Calculated properties

When tetragonal silicon(IV) sulfide (I-42d, no. 122) is calculated with PET-OMAD-S (machine-learned potential), the elastic constant C44 is 30.77 GPa, the Poisson's ratio (Hill average) is 0.241, the longitudinal speed of sound in a polycrystal is 4.315 km/s, the transverse speed of sound in a polycrystal is 2.522 km/s and the elastic Debye temperature is 298.2 K.
We ran MACE-MPA-0 (machine-learned potential) on InAuCu2Sn8 (I4/mmm, no. 139) and found that its volume is 26.0 Å³/atom.
We ran SevenNet-0 (machine-learned potential) on TiNbO4 (I-4m2) (+2% uniaxial strain along [001]) and found that its volume is 12.8 Å³/atom.
We ran GGA-PBEsol on CaCu4In (F-43m, no. 216) (+1.5% [001] uniaxial strain) and found that its volume is 15.2 Å³/atom.
We ran GGA-PBEsol on ZrZnNi4 (F-43m, no. 216) (at 2.5 GPa) and found that its density of states within about 0.2 eV of the Fermi level is 0.606 states/eV per atom.
When NaBaAgSnSe4 (I-4) is calculated with HSE, the volume is 29.4 Å³/atom.
We ran HSE on Ga4As2BiP (I-4, no. 82) (ε_biax = -0.8% in the (110) plane) and found that its calculated smallest direct gap is 0.741 eV.
We ran r²SCAN on Ni2Ga2Sn (P-3m1, no. 164) (ε_biax = -1.5% in the (0001) plane) and found that its density of states within about 0.2 eV of the Fermi level is 0.235 states/eV per atom and its mean in-plane stress, positive in tension is -3.393 GPa.
When Mg4Se3O (Pm-3m, no. 221) is calculated with r²SCAN, the density is 4.029 g/cm³, the mean distance to the nearest neighbour is 2.623 Å, the lattice constant a is 5.245 Å, the mean distance from O to its 6 nearest neighbours is 2.623 Å and the mean distance from Se to its 6 nearest neighbours is 2.623 Å.
We ran TASK on LiCd2AlO4 (I-42m, no. 121) (lattice fixed to that of LiZn2AlO4) and found that its calculated band gap is 2.88 eV.
When SnSb2Te4 (R-3m, no. 166) (-0.5% [1-100] uniaxial strain) is calculated with rVV10, the energy relative to the unstrained cell is 0.130 meV/atom and the uniaxial stress, positive in tension is -0.240 GPa.
When Mg2YCo2 (I4/mmm, no. 139) is calculated with HISS (remark: doubtful: it relaxed to a cell whose proportions differ from the given one's by over 8%), the volume is 20.5 Å³/atom.
We ran GGA-PBEsol on CsRbThSrS4 (P2/m, no. 10) and found that its volume is 30.4 Å³/atom.
We ran LDA on La4SeO (Cm, no. 8) and found that its density of states within about 0.4 eV of the Fermi level is 1.090 states/eV per atom.
We ran GGA-PBEsol on SnGeTiO6 (P312, no. 149) and found that its lowest optical phonon at the zone centre (negative if imaginary) is 106.7 cm⁻¹, its mean electronic relative permittivity is 5.498, its long-wavelength refractive index (mean over directions) is 2.345 and its birefringence (extraordinary less ordinary index) is -0.176.
We ran r²SCAN on Nb2Pt (I4/mcm, no. 140) (ε_biax = +1.6% in the (001) plane) and found that its density of states within about 0.2 eV of the Fermi level is 0.860 states/eV per atom, its energy relative to the unstrained cell is 12.19 meV/atom and its mean in-plane stress, positive in tension is 6.791 GPa.